Crystal  Symmetry  System  Functional  Remark  Result
SrAgAu2Ga  I-4m2  -  DFT (r2SCAN)  -  electric field gradient (EFG) Vzz at gold nuclei -20.2 ×10²¹ V/m²; asymmetry parameter of the electric field gradient at Au 0.31; magnitude of e²qQ/h at the Au site 267 MHz; highest nuclear quadrupole resonance frequency of gold 136 MHz
IrAuSb4  P21/c  -  DFT (r2SCAN)  -  magnitude of e²qQ/h at the Au site 53.6 MHz; highest nuclear quadrupole resonance frequency of gold 28.8 MHz
Ba2TaO4  C2/m  -  r²SCAN+rVV10  -  DOS at the Fermi level (SOC included) 0.11 per eV per atom
Sr2Hf3O8  C2/m  niobium substitutional on hafnium, Wyckoff site 4h, x = 0, y = 0.26, z = 0.5  r²SCAN with HSE06 band edges  -  E_ZPL (hole capture, initial charge 0) 4.22 eV; lattice relaxation energy for hole capture by the 0 charge state 1.24 eV; ⟨ħω⟩ (h⁺ capture, initial q = 0) 67 meV; lower bound on the Huang–Rhys factor S for hole capture in charge state 0 18.4; classical activation energy for non-radiative capture of a hole by the defect with charge 0 1.79 eV; emission peak energy for radiative hole capture in charge state 0 2.98 eV
Ba2PbOsO6  P-1  -  DFT (r2SCAN)  -  asymmetry parameter of the electric field gradient at Pb 0.71
SrB5O7F3  Cmc21  at 600 kelvin  DFT (r2SCAN)  -  κL 1.7 W m⁻¹ K⁻¹; κL (isotopically pure) 1.8 W m⁻¹ K⁻¹; lattice thermal conductivity κL for 100 nm grains 1.6 W m⁻¹ K⁻¹; lattice thermal diffusivity (D_lat) 0.56 mm²/s; heat-capacity-weighted anharmonic phonon linewidth as a percentage of frequency 3.4
Rb6OBr3  R-3c  -  r²SCAN+rVV10  -  magnetization M 0.0 Bohr magnetons per atom
ScCr2Te4  C2/m  -  r²SCAN + SOC  -  scandium orbital moment m_orb for the [1 0 0.11] spin direction 0.005 Bohr magnetons; chromium orbital moment m_orb for the [1 0 0.11] spin direction 0.022 Bohr magnetons; μ_orb of Sc (spins ∥ b) 0.003 Bohr magnetons; μ_orb of Cr (spins ∥ b) 0.021 Bohr magnetons
FrAt2  C2/m  -  r²SCAN+rVV10 shifted to the HSE06 gap  -  n at 589 nm 1.68
lutetium orthoniobate (LuNbO4)  P2/c  holes  HSE06 + SOC  -  peak τ-scaled power factor σS²/τ at room temperature 6.0 ×10¹⁰ W/(m K² s); peak τ-scaled power factor σS²/τ at 600 K 23 ×10¹⁰ W/(m K² s); peak τ-scaled power factor σS²/τ at 900 K 37 ×10¹⁰ W/(m K² s)
Cu2BeSiSe4  I-42m  -  DFT (r2SCAN)  -  maximum Pockels coefficient r_max 0.32 pm/V; largest EO figure of merit n³r 7.30 pm/V; maximum electro-optic figure of merit n³r/ε (ε along the field) 0.73 pm/V
SrPtAg  P21/c  -  DFT (r2SCAN)  -  electric field gradient (EFG) Vzz at platinum nuclei -24.6 ×10²¹ V/m²; asymmetry parameter of the electric field gradient at Pt 0.58
BaFeIrP2  I-4m2  193Ir Mössbauer spectrum  DFT (r2SCAN)  -  Ir quadrupole splitting 2.46 mm/s; electric field gradient (EFG) Vzz at iridium nuclei 15.9 ×10²¹ V/m²; asymmetry parameter of the electric field gradient at Ir 0.06
V6CrFe  Cmmm  -  r²SCAN + SOC  -  MAE density 0.045 MJ/m³; E_MCA 0.0072 meV per magnetic atom
Zr5TiNi6  C2/m  -  DFT (r2SCAN)  -  electric field gradient (EFG) Vzz at titanium nuclei -0.75 ×10²¹ V/m²; asymmetry parameter of the electric field gradient at Ti 0.67; magnitude of e²qQ/h at the Ti site 4.46 MHz; highest nuclear quadrupole resonance frequency of titanium 0.910 MHz
Ca8Mg2Au  C2/m  -  DFT (r2SCAN)  -  electric field gradient (EFG) Vzz at gold nuclei -24.0 ×10²¹ V/m²; asymmetry parameter of the electric field gradient at Au 0.51
Pm-3m CsPbCl3(110) on F-43m HoAuSn(110)  -  -  r²SCAN+rVV10 with HSE06 band edges  4f levels left out; this method missed its lab check  conduction band offset of the film with respect to the substrate 0.12 eV
Ag2MgSiSe3S  Cm  -  DFT (r2SCAN)  -  u_rms(Si) along a at 298 K 0.104 angstrom; square root of the b-axis mean-square displacement of Si at 298 K 0.106 angstrom; rms displacement of Si along c at 298 K 0.107 angstrom; u_rms(Se) along a at 298 K 0.140 angstrom; square root of the b-axis mean-square displacement of Se at 298 K 0.129 angstrom; rms displacement of Se along c at 298 K 0.133 angstrom
Hg2TcBr8  C2/m  -  r²SCAN+rVV10  -  magnitude of the spin contribution to the technetium magnetic moment in the presence of SOC 2.13 Bohr magnetons
Hf2ON2  P1  oxygen antisite on the nitrogen site, Wyck. 1a, frac. coords. 0.98 0.2 0.92, most defect-favoring growth limit  r²SCAN with HSE06 band edges  further charges may be stable  formation energy for EF in the middle of the band gap -0.42 eV
Ag3Bi3NpS8  R-3m  -  r²SCAN shifted to the HSE06 gap  -  calculated absorption onset energy minus bandgap 1.11 eV; photon energy hν at the 10 per micron onset of direct absorption 2.73 eV; direct contribution to the absorption coefficient at 589 nm 0.79 per μm; ideal solar cell efficiency for a 0.5 μm thick absorber with direct absorption only 10.5 %
Li4Pu3S8  R-3m  -  DFT (r2SCAN)  -  magnetization M 0.8 Bohr magnetons per atom
Sc2HfFe  Cmcm  -  DFT (r2SCAN)  -  asymptotic Curie temperature 2.1 K; maximum magnon velocity 80 km/s
Ni5Ge  C2/m  -  r²SCAN + SOC  -  MAE density 0.49 MJ/m³; E_MCA 0.040 meV per magnetic atom; anisotropy field Ba 3.7 T